Computed values

We ran r2SCAN with semicore states on an O atom (bonded to 1 In and 2 Ga at 1.84 to 2.14 Å) in InGaZnO4 (amorphous, quench rate = 270 K/ps) (defect-free, quenched sample 7) (remark: such values missed their lab check; a learned potential made the glass) and found that its ¹⁷O NMR quadrupolar coupling parameter C_Q is 5.70 MHz.